First-principles data

1. MgRhBi [P21/c]: r²SCAN+rVV10 ρ 9.18 g/cm^3, E$_{hull}$ (compound itself excluded from the hull) 58 meV per atom, crystal binding energy relative to isolated atoms 3.71 eV atom⁻¹, density of states at the Fermi energy 0.28 per eV per atom